First-principles data

Formula  Case  Method  Remark  Energy relative to the polar phase at that lattice [meV per formula unit]
bulk monoclinic (P21/c) Hf0.5Zr0.5O2  ordered alloy, clamped to the polar phase's lattice in its (001) plane, twofold axis a along the polar phase's long axis  PBEsol on r2SCAN+rVV10 geometries  not checked against measurements  -49